Relaxed structures from a DFT study of an O vacancy near the interface of amorphous La2O3 on amorphous SiO2

They can include metastable forms and reference structures, such as a clean host or a free molecule. Learned potentials proposed many of the starting structures, and made any amorphous part.

A reaction's end (HLa36O123Si35, charge +1), relaxed in r2SCAN:
195
Lattice="11 0 0 0 11 0 0 0 26.0342" pbc="T T T"
La 4.983 10.41 0.083
Si 1.324 3.928 0.195
O 5.738 8.049 0.309
O 0.876 8.257 0.329
La 1.368 0.829 0.442
O 7.421 10.83 0.618
La 8.756 3.004 0.727
O 9.974 0.493 0.778
O 2.763 3.441 0.857
La 10.196 6.582 0.865
O 3.073 10.418 1.025
O 0.12 3.31 1.096
H 5.809 3.217 1.438
La 2.686 7.017 1.388
O 8.687 5.048 2.057
La 7.274 9.053 2.541
O 5.389 10.545 2.464
O 0.615 6.066 2.617
O 9.537 8.437 2.616
La 6.426 5.53 2.732
O 1.28 0.776 2.802
O 8.545 2.163 2.818
O 4.135 5.987 2.894
La 10.092 0.09 3.26
La 3.291 3.836 3.403
O 2.474 8.248 3.381
La 3.148 10.523 3.436
La 6.396 1.528 3.578
La 10.263 4.016 3.794
O 5.854 3.889 4.032
O 6.473 7.498 4.091
La 0.222 7.637 4.274
O 3.782 1.809 4.393
O 7.897 10.422 4.354
O 1.413 3.668 4.705
O 10.363 1.829 4.903
O 0.323 9.978 5.028
La 3.997 7.359 5.054
O 10.175 5.615 5.496
La 1.531 1.522 5.593
O 3.708 5.117 5.629
O 6.676 1.815 5.785
O 3.314 10.072 5.89
O 1.799 7.369 6.185
La 7.507 8.544 6.156
La 8.739 1.031 6.389
La 5.316 3.568 6.37
La 1.585 5.067 6.762
O 5.408 8.063 6.971
La 1.386 9.492 7.11
O 1.711 2.695 7.582
O 7.502 10.35 7.604
O 8.948 3.022 7.665
O 9.028 7.891 7.747
O 10.649 0.271 7.835
La 8.972 5.514 7.765
La 4.924 10.443 7.763
O 6.45 4.902 7.96
O 5.118 1.965 8.311
O 0.05 5.112 8.593
O 2.788 10.427 8.665
O 3.051 5.217 8.825
La 10.749 2.555 9.099
La 4.925 6.667 9.061
La 9.375 9.825 9.204
La 7.175 2.862 9.26
La 3.23 2.679 9.436
O 5.093 9.074 9.762
O 8.963 1.324 10.106
O 8.545 4.591 10.109
La 1.288 5.855 10.46
O 0.259 8.794 10.506
O 1.217 3.542 10.734
La 2.746 9.773 10.869
O 2.634 1.136 11.084
O 6.154 6.568 11.12
O 3.209 7.179 11.084
O 8.495 9.785 11.416
O 4.164 3.772 11.519
O 6.54 2.385 11.55
La 6.35 8.846 11.68
La 8.065 5.349 12.124
La 8.531 1.125 12.289
Si 5.399 3.157 12.396
O 4.806 10.496 12.417
O 10.639 6.237 12.589
La 2.01 2.554 12.675
La 10.312 8.753 12.654
La 4.269 6.076 12.795
O 10.998 1.443 13.048
O 1.556 9.696 13.099
O 6.008 4.43 13.178
O 1.915 5.052 13.16
O 8.811 3.351 13.277
O 4.642 2.062 13.384
O 8.188 7.621 13.376
Si 4.739 0.452 13.69
Si 0.54 5.624 13.795
O 5.676 7.709 13.88
O 9.52 10.657 14.064
O 3.343 0.217 14.492
Si 10.602 0.772 14.484
Si 2.064 10.205 14.529
O 6.11 0.278 14.583
Si 7.123 7.737 14.602
Si 9.439 3.487 14.748
O 10.727 4.508 14.67
O 0.925 6.867 14.838
O 0.894 0.108 15.247
O 9.948 2.042 15.323
O 3.482 6.333 15.398
O 2.531 8.895 15.38
O 7.323 9.108 15.464
O 8.272 4.074 15.739
O 7.397 6.548 15.68
Si 2.195 7.36 15.71
Si 6.684 10.509 15.903
O 5.598 4.746 16.172
Si 7.2 5.115 16.369
Si 4.188 5.403 16.591
O 7.788 0.414 16.672
O 5.434 10.3 16.915
O 3.065 4.288 16.954
O 2.016 7.303 17.322
O 0.842 2.986 17.732
O 4.413 6.408 17.845
Si 8.215 1.162 18.03
O 7.498 5.159 17.98
O 9.817 1.373 18.135
O 7.462 2.587 18.196
Si 2.29 3.551 18.169
Si 3.264 7.444 18.365
Si 5.111 9.905 18.44
O 3.836 8.931 18.453
O 3.252 2.337 18.623
Si 10.652 2.604 18.772
Si 8.004 3.94 18.916
O 9.625 3.846 19.001
O 6.418 9.168 19.102
O 4.727 0.234 19.292
O 7.787 0.343 19.348
O 1.929 4.561 19.393
Si 3.653 1.313 19.801
O 2.78 6.999 19.816
Si 7.527 9.921 20.022
O 0.307 2.215 20.211
O 8.964 9.196 20.252
O 2.344 0.547 20.365
O 7.409 4.045 20.429
Si 2.464 5.586 20.512
O 4.296 2.228 20.992
O 3.841 4.919 21.05
Si 0.982 1.043 21.102
O 0.298 8.252 21.211
O 10.916 10.844 21.17
Si 10.184 9.42 21.32
O 6.789 10.174 21.438
O 1.44 5.953 21.725
Si 4.27 3.595 21.84
Si 7.302 3.837 22.019
Si 1.295 7.501 22.249
O 2.835 8.074 22.261
O 7.891 2.408 22.537
O 5.727 3.845 22.498
O 1.427 1.615 22.558
O 8.015 5.047 22.798
O 9.487 9.391 22.769
Si 6.243 10.111 22.919
O 3.263 3.462 23.119
O 4.699 9.686 23.123
Si 3.843 8.345 23.475
O 6.285 0.569 23.632
Si 2.275 2.284 23.756
O 4.916 7.192 23.837
O 0.773 7.766 23.757
O 7.117 9.08 23.807
Si 7.464 1.667 23.924
Si 8.697 8.721 23.973
O 8.896 7.14 24.085
Si 8.255 5.655 24.278
O 8.733 0.88 24.572
O 3.303 1.479 24.715
O 0.989 10.352 24.688
O 1.244 3.032 24.788
O 3.008 8.6 24.853
Si 1.311 8.829 24.93
O 6.882 2.691 25.014
O 6.816 5.869 25.049
O 9.219 4.857 25.242
Si 5.503 6.808 25.33
La 4.696 3.555 25.379
O 9.181 9.334 25.389
Si 8.834 10.859 25.884
O 1.274 5.5 26.002
O 4.477 5.759 26.01

A reaction's end (HLa36O123Si35, charge +1), relaxed in r2SCAN:
195
Lattice="11 0 0 0 11 0 0 0 26.0342" pbc="T T T"
Si 1.203 3.961 0.118
La 4.858 10.443 0.153
O 5.656 8.028 0.306
La 1.27 0.876 0.447
O 0.902 8.215 0.378
La 8.669 3.06 0.647
O 7.326 10.781 0.713
O 2.625 3.544 0.837
O 9.849 0.526 0.864
La 10.162 6.603 0.858
O 0.009 3.309 1.013
O 2.937 10.44 1.073
La 2.692 6.855 1.371
O 8.678 5.01 2.067
La 7.198 8.896 2.475
O 0.589 5.955 2.634
O 5.251 10.255 2.577
O 9.537 8.401 2.654
O 1.167 0.863 2.809
O 8.38 2.165 2.9
La 6.5 5.341 2.95
O 4.181 5.789 2.878
La 3.157 3.7 3.317
La 10.04 10.992 3.296
H 7.902 2.832 3.45
O 2.487 8.098 3.363
La 2.914 10.418 3.449
La 6.097 1.171 3.704
La 10.29 4.042 3.797
O 6.474 7.417 4.129
La 0.258 7.569 4.278
O 7.856 10.332 4.319
O 3.783 1.769 4.352
O 6.606 3.665 4.358
O 1.363 3.607 4.75
O 10.245 1.772 4.909
O 0.515 9.948 4.907
La 4.055 7.291 5.025
O 10.205 5.614 5.471
O 3.813 4.984 5.577
La 1.384 1.475 5.657
O 3.367 9.995 5.862
O 6.27 1.279 5.965
La 7.522 8.509 6.127
O 1.871 7.325 6.189
La 8.585 1.054 6.407
La 5.401 3.487 6.386
La 1.66 5.027 6.772
O 5.434 8.044 6.943
La 1.497 9.46 7.094
O 1.668 2.683 7.597
O 8.812 3.032 7.617
O 7.57 10.286 7.638
O 10.648 0.297 7.676
La 8.976 5.526 7.732
O 9.114 7.88 7.676
La 5.011 10.533 7.653
O 6.452 4.925 7.987
O 5.16 2.023 8.404
O 0.057 5.077 8.543
O 2.839 10.571 8.601
O 3.046 5.211 8.802
La 4.935 6.675 9.037
La 10.703 2.615 9.074
La 9.451 9.824 9.132
La 7.15 2.952 9.349
La 3.201 2.591 9.44
O 5.089 9.082 9.737
O 8.973 1.343 10.07
O 8.622 4.625 10.117
La 1.318 5.837 10.434
O 0.341 8.795 10.429
O 1.212 3.513 10.716
La 2.809 9.781 10.813
O 3.231 7.158 11.045
O 2.654 1.107 11.13
O 6.188 6.567 11.094
O 8.558 9.769 11.345
O 4.19 3.744 11.5
O 6.565 2.357 11.603
La 6.391 8.857 11.621
La 8.098 5.372 12.143
La 8.563 1.105 12.259
Si 5.41 3.147 12.411
O 4.86 10.508 12.387
O 10.661 6.241 12.573
La 10.359 8.752 12.594
La 2.018 2.555 12.684
La 4.297 6.084 12.771
O 0.014 1.421 13.015
O 1.937 5.056 13.124
O 1.6 9.661 13.059
O 8.835 3.341 13.246
O 6.02 4.436 13.169
O 8.224 7.643 13.346
O 4.645 2.063 13.402
Si 4.766 0.445 13.674
Si 0.564 5.618 13.774
O 5.71 7.721 13.834
O 9.545 10.627 14.027
O 3.372 0.183 14.467
Si 10.622 0.747 14.452
Si 2.091 10.176 14.494
O 6.13 0.271 14.576
O 10.758 4.481 14.631
Si 7.151 7.746 14.569
Si 9.462 3.468 14.718
O 0.946 6.842 14.832
O 0.919 0.086 15.203
O 9.966 2.018 15.288
O 3.508 6.324 15.386
O 2.543 8.874 15.363
O 7.341 9.099 15.456
O 7.421 6.529 15.62
O 8.298 4.064 15.708
Si 2.215 7.341 15.703
Si 6.701 10.501 15.896
O 5.62 4.743 16.159
Si 7.225 5.109 16.338
Si 4.212 5.4 16.586
O 7.806 0.409 16.658
O 5.456 10.285 16.91
O 3.083 4.292 16.953
O 2.034 7.282 17.314
O 0.855 2.991 17.715
O 4.435 6.407 17.837
O 7.528 5.164 17.946
Si 8.228 1.162 18.016
O 9.831 1.374 18.114
O 7.48 2.592 18.173
Si 2.293 3.569 18.169
Si 3.278 7.435 18.361
O 3.836 8.929 18.432
Si 5.108 9.906 18.434
O 3.249 2.356 18.634
Si 10.665 2.605 18.752
Si 8.024 3.945 18.892
O 9.644 3.851 18.973
O 6.401 9.179 19.132
O 4.715 0.242 19.266
O 7.797 0.347 19.332
O 1.913 4.588 19.381
Si 3.645 1.313 19.797
O 2.802 7.002 19.819
Si 7.501 9.951 20.046
O 0.31 2.213 20.194
O 2.336 0.538 20.349
O 8.918 9.201 20.309
O 7.44 4.051 20.406
Si 2.458 5.595 20.517
O 4.294 2.208 20.994
Si 0.974 1.034 21.086
O 3.817 4.897 21.053
O 10.902 10.84 21.155
O 0.234 8.243 21.258
Si 10.148 9.434 21.36
O 6.757 10.263 21.447
O 1.441 5.975 21.733
Si 4.269 3.578 21.841
Si 7.311 3.85 21.997
Si 1.265 7.515 22.277
O 2.782 8.143 22.258
O 5.737 3.844 22.45
O 1.41 1.594 22.548
O 7.913 2.425 22.535
O 8.01 5.073 22.775
O 9.471 9.459 22.822
Si 6.192 10.196 22.923
O 3.269 3.423 23.12
O 4.646 9.771 23.096
Si 3.806 8.423 23.457
O 6.221 0.657 23.634
Si 2.242 2.283 23.746
O 4.893 7.28 23.79
O 0.762 7.764 23.796
O 7.074 9.175 23.818
Si 7.424 1.724 23.923
Si 8.642 8.779 23.996
O 8.827 7.192 24.075
Si 8.19 5.701 24.254
O 8.633 0.904 24.657
O 1.177 3.06 24.725
O 3.209 1.471 24.758
O 2.986 8.676 24.848
O 0.884 10.336 24.768
O 6.882 2.808 24.97
O 6.748 5.897 25.002
Si 1.29 8.827 24.978
O 9.151 4.913 25.241
Si 5.429 6.823 25.282
O 9.105 9.353 25.442
La 4.648 3.515 25.478
O 1.124 5.531 25.939
O 4.353 5.765 25.865
Si 8.725 10.867 25.96

A reaction's end (HLa36O123Si35, charge +1), relaxed in r2SCAN:
195
Lattice="11 0 0 0 11 0 0 0 26.0342" pbc="T T T"
Si 1.382 3.904 0.044
La 4.961 10.394 0.097
O 5.707 8.029 0.3
O 0.976 8.203 0.362
La 1.38 0.865 0.463
O 7.451 10.759 0.612
La 8.841 2.967 0.718
O 2.787 3.366 0.747
O 10.012 0.426 0.802
La 10.334 6.468 0.869
O 0.179 3.306 0.952
O 3.071 10.495 1.085
La 2.834 6.974 1.373
H 5.993 3.183 1.486
O 8.757 4.963 2.116
La 7.281 8.919 2.459
O 5.416 10.469 2.463
O 0.899 6.074 2.552
O 9.547 8.277 2.551
O 8.58 2.051 2.764
O 1.319 0.935 2.911
La 6.501 5.327 2.851
O 4.149 5.661 2.893
La 10.077 0.019 3.276
La 2.757 3.738 3.306
O 2.755 8.244 3.37
La 6.417 1.38 3.531
La 3.13 10.593 3.496
O 4.143 2.129 4
O 6.445 7.402 4.039
La 9.687 3.882 4.164
La 0.238 7.546 4.197
O 7.908 10.282 4.312
O 6.986 3.977 4.524
O 1.025 3.594 4.857
O 0.38 9.829 4.863
O 10.073 1.636 5.008
La 4.033 7.101 4.959
O 3.604 4.854 5.566
O 10.043 5.745 5.587
O 6.311 1.35 5.82
La 1.199 1.46 5.839
O 3.004 10.703 5.975
O 1.847 7.311 6.061
La 7.422 8.553 6.095
La 5.36 3.459 6.209
La 8.503 1.001 6.545
La 1.455 5.077 6.758
O 5.259 8.186 6.826
La 1.335 9.382 7.059
O 8.745 3.102 7.576
O 10.61 0.117 7.667
O 1.475 2.767 7.747
La 8.82 5.593 7.74
O 7.389 10.278 7.667
La 4.87 10.566 7.695
O 8.912 7.918 7.759
O 6.291 4.948 8.021
O 5.01 2.034 8.301
O 10.927 5.244 8.592
O 2.794 9.935 8.658
O 2.917 5.4 8.827
La 4.842 6.803 9.047
La 9.338 9.782 9.185
La 10.56 2.849 9.252
La 7.016 2.97 9.279
La 3.16 2.95 9.406
O 5.186 9.134 9.783
O 8.862 1.346 10.023
O 8.603 4.514 10.126
La 1.179 6.106 10.441
O 0.141 8.57 10.508
O 1.153 3.704 10.758
O 2.612 1.236 10.937
La 2.843 9.832 10.891
O 6.149 6.579 11.091
O 3.207 7.287 11.112
O 8.51 9.811 11.423
O 4.162 3.83 11.536
O 6.524 2.439 11.579
La 6.369 8.86 11.683
La 8.046 5.36 12.127
La 8.505 1.142 12.238
Si 5.384 3.204 12.426
O 4.839 10.564 12.408
La 1.993 2.604 12.614
O 10.655 6.256 12.622
La 10.289 8.753 12.677
La 4.243 6.115 12.796
O 10.989 1.477 13.001
O 1.554 9.72 13.07
O 6 4.476 13.204
O 1.942 5.073 13.218
O 8.816 3.374 13.255
O 4.617 2.106 13.398
O 8.188 7.593 13.371
Si 4.745 0.495 13.699
Si 0.556 5.64 13.827
O 5.679 7.716 13.884
O 9.504 10.698 14.025
Si 10.593 0.806 14.44
O 3.344 0.227 14.476
Si 2.055 10.228 14.506
O 6.112 0.327 14.596
Si 7.128 7.74 14.6
Si 9.437 3.507 14.731
O 10.729 4.518 14.679
O 0.925 6.878 14.882
O 0.883 0.14 15.204
O 9.943 2.061 15.297
O 3.5 6.383 15.409
O 2.507 8.925 15.374
O 7.358 9.139 15.402
O 8.267 4.098 15.713
O 7.403 6.581 15.709
Si 2.202 7.39 15.733
Si 6.704 10.518 15.886
O 5.613 4.771 16.179
Si 7.213 5.134 16.377
Si 4.209 5.443 16.593
O 7.805 0.403 16.676
O 5.456 10.245 16.883
O 3.077 4.339 16.952
O 2.048 7.344 17.348
O 0.901 2.98 17.725
O 4.449 6.439 17.848
Si 8.264 1.153 18.023
O 7.536 5.152 17.983
O 9.868 1.368 18.098
O 7.512 2.578 18.185
Si 2.338 3.568 18.167
Si 3.298 7.461 18.391
Si 5.165 9.899 18.427
O 3.876 8.946 18.502
O 3.338 2.372 18.586
Si 10.705 2.59 18.752
Si 8.058 3.927 18.906
O 9.68 3.835 18.977
O 6.48 9.172 19.081
O 4.82 0.262 19.236
O 7.869 0.336 19.352
O 1.973 4.548 19.415
Si 3.733 1.326 19.748
O 2.824 6.985 19.835
Si 7.582 9.914 20.017
O 0.353 2.186 20.189
O 2.417 0.54 20.264
O 9.008 9.168 20.252
O 7.483 4.015 20.426
Si 2.518 5.571 20.535
Si 1.064 1 21.037
O 4.368 2.216 20.958
O 3.899 4.901 21.061
O 0.012 10.79 21.098
O 0.321 8.197 21.231
Si 10.239 9.396 21.307
O 6.833 10.171 21.426
Si 4.351 3.569 21.828
O 1.51 5.935 21.761
Si 7.382 3.803 22.015
Si 1.339 7.485 22.275
O 2.866 8.093 22.267
O 1.545 1.528 22.495
O 7.967 2.372 22.538
O 5.806 3.818 22.483
O 8.097 5.01 22.793
O 9.553 9.438 22.763
Si 6.306 10.09 22.914
O 3.365 3.391 23.114
O 4.758 9.68 23.116
Si 3.886 8.352 23.472
O 6.358 0.541 23.64
Si 2.364 2.202 23.709
O 4.94 7.18 23.819
O 0.831 7.769 23.784
O 7.183 9.037 23.774
Si 7.536 1.64 23.929
Si 8.771 8.705 23.941
O 9.006 7.126 23.986
Si 8.337 5.666 24.251
O 8.794 0.855 24.599
O 3.36 1.403 24.703
O 1.293 2.978 24.671
O 1.013 10.34 24.752
O 3.071 8.636 24.861
O 6.956 2.674 25.009
O 6.912 5.936 25.016
Si 1.366 8.82 24.969
O 9.274 4.869 25.246
Si 5.552 6.79 25.299
La 4.765 3.489 25.404
O 9.229 9.29 25.377
O 1.387 5.476 25.882
Si 8.873 10.807 25.894
O 4.56 5.697 25.959

A reaction's end (HLa36O123Si35, charge +1), relaxed in r2SCAN:
195
Lattice="11 0 0 0 11 0 0 0 26.0342" pbc="T T T"
Si 1.282 3.972 0.046
La 4.987 10.509 0.157
O 5.676 8.066 0.301
O 1.075 8.333 0.311
La 1.429 0.921 0.491
La 8.84 2.761 0.624
O 2.693 3.472 0.744
La 10.376 6.785 0.729
O 7.521 10.675 0.662
O 10.051 0.394 0.773
O 0.107 3.331 0.976
H 8.389 5.221 1.026
O 3.067 10.495 1.119
La 2.82 6.981 1.394
O 8.572 5.225 1.987
O 0.775 6.208 2.467
O 9.59 8.423 2.51
La 7.245 8.87 2.478
O 5.428 10.421 2.538
O 8.609 2.09 2.721
O 4.068 5.67 2.928
O 1.365 0.998 2.957
La 6.342 5.248 3.012
La 2.809 3.634 3.28
La 10.074 10.988 3.265
O 2.704 8.235 3.4
La 3.135 10.565 3.517
La 6.424 1.354 3.559
La 9.785 3.846 4.096
O 6.412 7.373 4.094
O 4.132 2.114 4.199
La 0.221 7.56 4.205
O 7.937 10.275 4.309
O 6.993 3.863 4.586
O 1.043 3.599 4.816
O 0.376 9.857 4.863
O 10.072 1.669 4.994
La 3.989 7.119 5.02
O 10.02 5.683 5.523
O 3.64 4.871 5.6
La 1.218 1.443 5.805
O 6.291 1.258 5.877
O 2.988 10.655 5.992
O 1.803 7.3 6.081
La 7.403 8.557 6.123
La 5.314 3.366 6.246
La 8.507 0.99 6.542
La 1.463 5.051 6.76
O 5.244 8.173 6.865
La 1.309 9.381 7.09
O 8.737 3.066 7.605
O 10.593 0.107 7.674
O 1.485 2.745 7.722
La 8.802 5.548 7.708
O 8.914 7.885 7.731
O 7.402 10.263 7.706
La 4.863 10.553 7.719
O 6.287 4.919 8.059
O 4.991 1.999 8.341
O 10.911 5.211 8.566
O 2.771 9.937 8.675
O 2.897 5.381 8.829
La 4.835 6.774 9.066
La 10.557 2.815 9.244
La 9.32 9.763 9.194
La 7.01 2.955 9.3
La 3.142 2.928 9.425
O 5.164 9.116 9.8
O 8.872 1.328 10.044
O 8.598 4.502 10.135
La 1.156 6.088 10.436
O 0.127 8.551 10.509
O 1.135 3.692 10.76
La 2.821 9.811 10.904
O 2.585 1.222 10.951
O 6.135 6.57 11.11
O 3.184 7.262 11.118
O 8.493 9.794 11.428
O 4.154 3.817 11.538
O 6.513 2.418 11.596
La 6.351 8.852 11.7
La 8.037 5.351 12.134
La 8.501 1.134 12.25
Si 5.371 3.191 12.435
O 4.803 10.547 12.416
La 1.974 2.594 12.627
O 10.64 6.244 12.626
La 10.27 8.739 12.683
La 4.23 6.101 12.807
O 10.981 1.461 13.018
O 1.526 9.707 13.077
O 5.987 4.462 13.212
O 1.928 5.06 13.222
O 8.803 3.368 13.268
O 4.596 2.095 13.402
O 8.175 7.588 13.384
Si 4.711 0.484 13.704
Si 0.544 5.631 13.831
O 5.666 7.705 13.9
O 9.483 10.688 14.032
O 3.302 0.233 14.474
Si 10.575 0.791 14.455
Si 2.029 10.215 14.512
O 6.066 0.301 14.607
Si 7.115 7.735 14.615
Si 9.426 3.502 14.742
O 10.719 4.512 14.687
O 0.916 6.872 14.88
O 0.853 0.11 15.224
O 9.934 2.055 15.304
O 3.488 6.366 15.413
O 2.509 8.914 15.367
O 7.341 9.135 15.418
O 8.262 4.094 15.73
O 7.4 6.579 15.724
Si 2.195 7.381 15.732
Si 6.692 10.519 15.895
O 5.608 4.77 16.189
Si 7.208 5.133 16.393
O 7.806 0.447 16.615
Si 4.206 5.444 16.604
O 5.487 10.254 16.943
O 3.082 4.341 16.984
O 2.039 7.345 17.345
O 0.901 2.991 17.727
O 4.449 6.458 17.845
Si 8.264 1.168 17.977
O 7.523 5.155 18
O 9.865 1.385 18.069
O 7.505 2.584 18.192
Si 2.339 3.56 18.189
Si 3.287 7.465 18.391
O 3.859 8.952 18.512
Si 5.157 9.896 18.477
O 3.325 2.348 18.593
Si 10.697 2.598 18.742
Si 8.054 3.93 18.919
O 9.676 3.846 18.968
O 6.445 9.151 19.167
O 4.806 0.254 19.29
O 7.865 0.304 19.267
O 1.975 4.52 19.453
Si 3.716 1.326 19.778
O 2.8 6.972 19.824
Si 7.607 9.92 20.005
O 0.325 2.182 20.183
O 9.03 9.161 20.208
O 2.398 0.548 20.301
O 7.502 4.016 20.447
Si 2.516 5.569 20.552
O 4.345 2.234 20.973
Si 1.037 1.017 21.055
O 3.909 4.927 21.076
O 10.996 10.796 21.117
O 0.326 8.193 21.196
Si 10.243 9.387 21.279
O 6.978 10.276 21.447
Si 4.333 3.585 21.848
O 1.508 5.945 21.779
Si 7.374 3.755 22.029
O 2.862 8.113 22.21
Si 1.344 7.508 22.257
O 1.491 1.576 22.507
O 7.935 2.292 22.5
O 5.801 3.808 22.483
O 9.551 9.382 22.734
O 8.128 4.903 22.866
O 4.794 9.672 22.897
Si 6.339 10.091 22.88
O 3.319 3.423 23.11
Si 3.898 8.418 23.389
O 6.331 0.5 23.691
Si 2.303 2.263 23.722
O 7.184 9.012 23.749
O 4.894 7.229 23.814
O 0.853 7.86 23.764
Si 7.512 1.607 23.917
Si 8.764 8.655 23.904
O 8.992 7.073 23.982
Si 8.264 5.642 24.293
O 8.764 0.812 24.62
O 3.29 1.466 24.729
O 1.213 3.035 24.674
O 0.987 10.458 24.723
O 3.103 8.828 24.752
Si 1.42 8.957 24.902
O 6.976 2.697 24.956
O 6.821 5.96 24.971
Si 5.483 6.833 25.299
O 9.264 9.223 25.344
O 9.125 4.925 25.424
La 4.748 3.504 25.468
O 1.26 5.543 25.854
Si 8.909 10.731 25.891
O 4.484 5.748 25.959

A reaction's end (HLa36O123Si35, charge +1), relaxed in HSE06:
195
Lattice="11 0 0 0 11 0 0 0 26.0342" pbc="T T T"
Si 1.371 3.891 0.05
La 4.962 10.369 0.139
O 5.675 8.024 0.306
O 1.012 8.172 0.353
La 1.372 0.87 0.466
O 7.447 10.737 0.641
La 8.829 2.98 0.741
O 10.008 0.406 0.838
O 2.767 3.362 0.774
O 0.161 3.264 0.918
La 10.338 6.468 0.884
O 3.073 10.539 1.102
La 2.831 6.93 1.383
H 6.009 3.2 1.508
O 8.771 4.935 2.15
O 9.527 8.199 2.533
La 7.291 8.912 2.484
O 5.408 10.463 2.487
O 0.912 6.085 2.56
O 8.576 2.053 2.785
O 1.322 0.936 2.925
La 6.523 5.324 2.887
O 4.164 5.635 2.903
La 10.09 0.039 3.297
La 2.778 3.736 3.335
O 2.799 8.232 3.359
La 6.424 1.358 3.529
La 3.099 10.559 3.489
O 4.213 2.2 4.032
O 6.434 7.401 4.046
La 9.661 3.864 4.194
La 0.214 7.523 4.192
O 7.922 10.252 4.299
O 7.03 4.04 4.575
O 0.422 9.794 4.797
O 1.027 3.585 4.87
O 10.071 1.622 5.034
La 4.02 7.073 4.952
O 3.59 4.845 5.575
O 10.054 5.733 5.598
O 6.376 1.378 5.796
La 1.193 1.483 5.849
O 1.828 7.297 6.04
O 2.995 10.752 5.973
La 7.351 8.569 6.104
La 5.363 3.445 6.181
La 8.513 0.993 6.588
La 1.438 5.083 6.758
O 5.201 8.198 6.825
La 1.365 9.389 7.007
O 8.729 3.097 7.585
O 10.576 10.95 7.611
La 8.8 5.578 7.715
O 7.341 10.284 7.663
La 4.842 10.568 7.718
O 1.419 2.765 7.765
O 8.776 7.874 7.762
O 6.279 4.94 8.031
O 4.985 2.046 8.272
O 10.909 5.268 8.59
O 2.779 9.932 8.659
O 2.907 5.416 8.817
La 4.826 6.8 9.054
La 9.31 9.711 9.158
La 10.528 2.93 9.29
La 6.994 2.982 9.257
La 3.136 2.961 9.384
O 5.154 9.151 9.802
O 8.876 1.361 9.99
O 8.59 4.505 10.124
La 1.174 6.133 10.43
O 0.038 8.489 10.476
O 1.163 3.726 10.75
O 2.635 1.248 10.914
La 2.894 9.857 10.881
O 6.136 6.585 11.081
O 3.201 7.281 11.107
O 8.479 9.811 11.393
O 6.514 2.421 11.547
O 4.16 3.82 11.509
La 6.369 8.852 11.682
La 8.025 5.357 12.113
La 8.518 1.152 12.18
Si 5.379 3.19 12.394
O 4.859 10.553 12.421
La 2.003 2.613 12.586
O 10.68 6.266 12.62
La 10.262 8.745 12.639
La 4.242 6.104 12.778
O 0.003 1.506 12.975
O 1.531 9.711 13.02
O 8.802 3.381 13.23
O 5.996 4.465 13.16
O 1.953 5.063 13.227
O 4.613 2.102 13.375
O 8.188 7.583 13.36
Si 4.729 0.496 13.699
Si 0.566 5.634 13.825
O 5.689 7.686 13.864
O 9.498 10.719 13.946
O 3.299 0.234 14.422
Si 10.584 0.814 14.393
Si 2.025 10.217 14.457
O 6.056 0.337 14.641
Si 7.129 7.736 14.59
Si 9.428 3.508 14.703
O 10.722 4.51 14.652
O 0.929 6.852 14.898
O 0.851 0.115 15.162
O 9.927 2.057 15.258
O 2.495 8.918 15.319
O 3.507 6.385 15.409
O 7.341 9.152 15.365
O 8.267 4.111 15.688
O 7.415 6.596 15.714
Si 2.207 7.392 15.723
Si 6.69 10.516 15.896
O 5.626 4.794 16.184
Si 7.229 5.145 16.376
Si 4.218 5.457 16.596
O 7.8 0.406 16.666
O 5.477 10.212 16.919
O 3.098 4.348 16.967
O 2.064 7.382 17.336
O 0.927 2.969 17.724
O 4.454 6.46 17.843
Si 8.28 1.151 18.009
O 7.563 5.144 17.978
O 9.882 1.371 18.074
O 7.535 2.576 18.195
Si 2.358 3.562 18.17
Si 3.302 7.472 18.391
O 3.885 8.949 18.542
Si 5.178 9.892 18.463
O 3.359 2.365 18.577
Si 10.723 2.582 18.74
Si 8.089 3.926 18.906
O 9.709 3.833 18.957
O 6.485 9.165 19.128
O 4.834 0.264 19.252
O 7.896 0.32 19.327
O 1.988 4.527 19.425
Si 3.748 1.333 19.75
O 2.811 6.972 19.819
Si 7.605 9.921 20.028
O 0.352 2.171 20.182
O 2.431 0.554 20.27
O 9.027 9.173 20.263
O 7.545 4.017 20.434
Si 2.521 5.566 20.534
O 4.377 2.233 20.95
Si 1.077 1.005 21.041
O 3.901 4.909 21.069
O 0.037 10.788 21.116
O 0.335 8.2 21.231
Si 10.258 9.398 21.315
O 6.876 10.22 21.435
Si 4.37 3.58 21.825
O 1.518 5.941 21.76
Si 7.409 3.816 22.023
Si 1.358 7.492 22.27
O 2.88 8.101 22.252
O 1.561 1.546 22.493
O 5.83 3.837 22.453
O 7.976 2.39 22.578
O 8.113 5.022 22.81
O 9.574 9.435 22.769
Si 6.325 10.106 22.911
O 3.403 3.387 23.121
O 4.778 9.69 23.074
Si 3.899 8.377 23.452
O 6.371 0.542 23.661
Si 2.381 2.216 23.709
O 4.939 7.201 23.813
O 0.862 7.779 23.778
O 7.195 9.042 23.758
Si 8.778 8.715 23.943
Si 7.528 1.656 23.96
O 9.014 7.138 24.007
Si 8.331 5.686 24.267
O 8.783 0.889 24.655
O 3.358 1.42 24.717
O 1.313 2.997 24.662
O 3.09 8.679 24.837
O 1.011 10.336 24.789
O 6.928 2.679 25.038
O 6.901 5.965 25.011
Si 1.388 8.82 24.972
O 9.243 4.893 25.284
Si 5.534 6.797 25.291
La 4.743 3.479 25.442
O 9.223 9.31 25.375
O 1.368 5.461 25.913
O 4.541 5.694 25.928
Si 8.865 10.81 25.922
